Computed values

HSE06 hybrid DFT gives interstitial H near the interface of HfO2/SiO2 on Si(001) (0.7 Å into the Si from interface 1, the upper (001) face of Si against SiO2, bonded to 2 Si at charge +1, bonded to 1 Si at charge -1) (remark: one site in one model; a metastable level; this method missed its lab check) an E(0/-1) − E_V, with E_V of Si of 0.91 eV, a trap depth below the Si conduction band, 0/-1 transition of 0.21 eV, a 0/-1 CTL referenced to the VBM of amorphous SiO2 of 4.87 eV, an E_C − E_t (0/-1, a-SiO2) of 2.60 eV, a 0/-1 CTL referenced to the VBM of amorphous HfO2 of 4.11 eV and an E_C − E_t (0/-1, a-HfO2) of 1.44 eV.
HISS predicts that a Si vacancy near the interface of SiO2 on Si(001) under 1.5% biaxial tension (Si side of interface 1, 7.6 Å in, site bound to 4 Si) (remark: one site in one model; one charge is only metastable; the defect moves or rebonds away from this site; the same calculation in HSE06 missed its lab check) has an E(-1/-2) − E_V, with E_V of Si of 1.30 eV.
TASK gives a near-interface Si vacancy in Si3N4/Si(001) (Si side of interface 2, 3.8 Å in, site bound to 4 Si) (remark: one site in one model; one charge is only metastable; includes a wider rearrangement of the stack; the same calculation in HSE06 missed its lab check) an E(-1/-2) − E_V, with E_V of Si of 1.17 eV.
HISS predicts that a regular Si-Si bond with added H near the interface of Si4O5N2 on Si(001) (1.0 angstroms inside the silicon from interface 1) (remark: one site in one model; one charge is only metastable; the defect moves or rebonds away from this site; the same calculation in HSE06 missed its lab check) has an E(0/-1) − E_V, with E_V of Si of 1.62 eV.
HISS predicts that an O vacancy near the interface of HfO2 on Si(001) (1.0 Å into the amorphous HfO2 from interface 2, the lower (001) face of Si against HfO2, at a site bonded to 1 Hf + 1 Si) (remark: one site in one model; a lower structure may be missing; the same calculation in HSE06 missed its lab check) has an E(+2/+1) − E_V, with E_V of Si of 0.07 eV.